formula & case & functional & remark & isotropic hf interaction constant a of ⁶⁹Ga [MHz] & axial hyperfine coupling constant b of ⁶⁹Ga (with A∥ = a + 2b) [MHz] \\
\hline
hexagonal gallium mononitride & defect pair of a N vacancy and a substitutional O impurity at the N site, charge +1, spin 1/2, about Cs symmetry, nucleus: Ga with 2 N at 1.96 Å and 1 O at 2.10 Å, with the most spin & DD-PBE0 on HSE06 geometries & the isotropic part lacks core polarization & 1762 & 40.1 \\